Simulation summary

NaLiH2 (P4/mmm) by PBEsol => shear modulus (Hill average) 27.27 GPa, Young's modulus (Hill average) 62.28 GPa, highest zone-centre vibration of the computed cell 1012 cm⁻¹, energy of mixing from LiH and NaH in the Fm-3m structure 65.22 meV/atom, Poisson's ratio (Hill average) 0.142, longitudinal speed of sound in a polycrystal 7.394 km/s
cadmium germanium nitride (CdGeN2) (R-3m) by PET-MAD-S 1.6+D3(BJ) (machine-learned potential) => shear modulus (Hill average) 89.06 GPa, Young's modulus (Hill average) 233.5 GPa, elastic constant C11 361.3 GPa, elastic constant C12 142.4 GPa, elastic constant C13 111.1 GPa, elastic constant C33 399.5 GPa
zinc-blende ZnSe (F-43m), -2% biaxial strain in the (001) plane by PBEsol => shear modulus (Hill average) 28.43 GPa, Young's modulus (Hill average) 75.22 GPa, energy relative to the unstrained cell 5.157 meV/atom, mean in-plane stress, positive in tension -1.732 GPa, Poisson's ratio (Hill average) 0.323 [measured: unstrained ZnSe (F-43m): shear modulus 29.1 GPa, Young's modulus 70.3 GPa (polycrystal, CVD material); unstrained ZnSe (sphalerite, F-43m): Poisson's ratio 0.28 (CVD material)]
GaInN2 (I-42d) by PET-OMAD-S (machine-learned potential) => shear modulus (Hill average) 72.16 GPa, Young's modulus (Hill average) 187.0 GPa, elastic constant C11 214.7 GPa, elastic constant C12 123.4 GPa, elastic constant C13 124.2 GPa, elastic constant C33 201.2 GPa
HfRuNiSi2 (I-4m2) by PET-OMat-S (machine-learned potential) => shear modulus (Hill average) 81.24 GPa, Young's modulus (Hill average) 212.8 GPa, elastic constant C11 261.1 GPa, elastic constant C12 153.8 GPa, elastic constant C13 132.2 GPa, elastic constant C33 322.4 GPa
B6Sb5As (Cm) by PET-OMAD-S (machine-learned potential) => shear modulus (Hill average) 71.55 GPa, Young's modulus (Hill average) 174.8 GPa, highest zone-centre vibration of the computed cell 631.9 cm⁻¹, energy of mixing from BAs and BSb in the F-43m structure 19.87 meV/atom, Poisson's ratio (Hill average) 0.222, Vickers hardness (empirical estimate) 10.80 GPa
rock-salt strontium oxide (Fm-3m) by PET-OMAD-S (machine-learned potential) => shear modulus (Hill average) 55.85 GPa, Young's modulus (Hill average) 138.4 GPa, elastic constant C11 173.5 GPa, elastic constant C12 45.69 GPa, elastic constant C44 51.05 GPa, highest zone-centre vibration of the computed cell 293.8 cm⁻¹ [measured: shear modulus 59 GPa (cubic, 293 K, polycrystal average from single-crystal data), Young's modulus 146.9 GPa (240 K, Hill average of single-crystal elastic constants), C11 170 GPa (rocksalt), C12 43.5 GPa (cubic, single crystal, 300 K), C44 59.3 GPa (single crystal, 240 K)]
Zn2STe (P-4m2) by PET-OMAD-S (machine-learned potential) => shear modulus (Hill average) 28.77 GPa, Young's modulus (Hill average) 74.38 GPa, elastic constant C11 112.1 GPa, elastic constant C12 24.13 GPa, elastic constant C13 44.80 GPa, elastic constant C33 86.70 GPa
Mg4Se3S (Pm-3m) by PBEsol => shear modulus (Hill average) 46.67 GPa, Young's modulus (Hill average) 114.0 GPa, highest zone-centre vibration of the computed cell 243.0 cm⁻¹, energy of mixing from MgS and MgSe in the Fm-3m structure 15.82 meV/atom, Poisson's ratio (Hill average) 0.222, longitudinal speed of sound in a polycrystal 5.789 km/s
rock-salt cadmium sulfide (Fm-3m) by PBEsol => shear modulus (Hill average) 38.33 GPa, Young's modulus (Hill average) 99.87 GPa, energy relative to the wurtzite structure 84.77 meV/atom, Poisson's ratio (Hill average) 0.303, longitudinal speed of sound in a polycrystal 4.723 km/s, transverse speed of sound in a polycrystal 2.512 km/s [measured: CdS (P63mc): Young's modulus 42 GPa; CdS (hexagonal, P63mc): shear modulus 15 GPa (293 K, polycrystal average from single-crystal data), Poisson's ratio 0.38 (293 K, polycrystal average from single-crystal data); CdS (hexagonal, point group 6mm, P63mc): transverse speed of sound 1800 m/s (single crystal, shear mode); CdS (wurtzite, P63mc): longitudinal speed of sound 4.24 km/s]
CdHgSe2 (P-4m2) by PET-OMAD-S (machine-learned potential) => shear modulus (Hill average) 14.73 GPa, Young's modulus (Hill average) 40.29 GPa, highest zone-centre vibration of the computed cell 181.6 cm⁻¹, Poisson's ratio (Hill average) 0.368, longitudinal speed of sound in a polycrystal 3.203 km/s, transverse speed of sound in a polycrystal 1.464 km/s
HfCu2Al (Fm-3m), on the lattice of TiCu2Al by PET-OMAD-S (machine-learned potential) => shear modulus (Hill average) 58.88 GPa, Young's modulus (Hill average) 160.6 GPa, elastic constant C11 240.9 GPa, elastic constant C12 173.7 GPa, elastic constant C44 85.74 GPa, Poisson's ratio (Hill average) 0.363
Sc2AlN3 (Immm) by PBEsol => shear modulus (Hill average) 159.7 GPa, Young's modulus (Hill average) 386.4 GPa, Poisson's ratio (Hill average) 0.210, longitudinal speed of sound in a polycrystal 10.09 km/s, transverse speed of sound in a polycrystal 6.113 km/s
rock-salt sodium chloride by PBE => shear modulus (Hill average) 14.29 GPa, Young's modulus (Hill average) 35.70 GPa, elastic constant C11 47.49 GPa, elastic constant C12 11.84 GPa, elastic constant C44 12.32 GPa [measured: shear modulus 14.4 GPa (halite), Young's modulus 40 GPa (polycrystal, hot forged), C11 49.36 GPa (NaCl type, single crystal, 300 K), C12 12.4 GPa (rock-salt, single crystal, 298 K), C44 12.6 GPa (rock-salt, single crystal, 293 K)]
SnPb3Te4 (Pm-3m) by PBEsol => shear modulus (Hill average) 28.24 GPa, Young's modulus (Hill average) 70.36 GPa, highest zone-centre vibration of the computed cell 86.56 cm⁻¹, energy of mixing from PbTe and SnTe in the Fm-3m structure 5.197 meV/atom, Poisson's ratio (Hill average) 0.246, longitudinal speed of sound in a polycrystal 3.248 km/s
magnesium germanium nitride (MgGeN2) (R3m), -1.5% isotropic strain within the (0001) plane by PBEsol => shear modulus (Hill average) 70.89 GPa, Young's modulus (Hill average) 184.2 GPa, elastic constant C11 288.2 GPa, elastic constant C12 108.2 GPa, elastic constant C13 65.50 GPa, elastic constant C33 322.3 GPa